Task: estimate the r2SCAN result for MgIr$_2$Si$_2$ (#129).
Answer: formation energy -0.7 eV/atom

Q: What does r2SCAN give for tetragonal Pd5ULi2 (#139)?
A: The formation energy is -0.5 eV/atom.

Q: What does r2SCAN give for CsCa(CO$_3$)$_2$ (#15)?
A: The formation energy is -1.9 eV/atom.

Task: estimate the r2SCAN+rVV10 result for C18N2S2Br2F10 (P21/c).
Answer: formation energy -0.4 eV/atom